First-principles data

When tetragonal Zr5Mn4Ni [No. 123] is calculated with r2SCAN meta-GGA, the width of hyperbolic range is 0.00 eV and the mean interband ε2 from 800 to 2500 nm is 43. When triclinic Ag2PdAuBr6 [No. 1] is calculated with r²SCAN+rVV10, the volume is 27 Å³ per atom. We ran r2SCAN meta-GGA on cubic Tb3Au3Sb4 [No. 220] and found that its electrons per atom (filled shells, Sb 5p) is 3.7 and its band centre from the valence band top (filled shells, Sb 5p) is -2.66 eV. We ran r2SCAN meta-GGA on Sc2Pd3Ga [P-3m1] and found that its elastic constant (C11) is 176 GPa, its elastic constant (C12) is 108 GPa, its elastic constant (C13) is 106 GPa, its elastic constant (C33) is 201 GPa, its elastic constant (C44) is 4.9 GPa and its elastic constant (C14) is -1.3 GPa. We ran r2SCAN meta-GGA on hexagonal La5Ag3 [No. 193] and found that its states at the Fermi level is 1.15 per eV per atom. When orthorhombic Pt3Cu3In2 [No. 47] is calculated with r2SCAN meta-GGA, the calculated band gap with spin-orbit coupling is 0.00 eV. When orthorhombic Sr3Cu3Zn8 [No. 71] is calculated with r2SCAN meta-GGA, the states at the Fermi level is 0.41 per eV per atom. When Sr3CoScO6 [R-3c] is calculated with HSE06 hybrid DFT, the calculated least direct gap is 4.62 eV and the calculated band gap with spin-orbit coupling is 4.59 eV.